O2Sm2Te in I4/mmm
functional: r2SCAN
rms atomic displacement of samarium per Cartesian direction at 0 K: 0.032 Å
rms atomic displacement of oxygen per Cartesian direction at 0 K: 0.054 Å
rms atomic displacement of tellurium per Cartesian direction at 0 K: 0.042 Å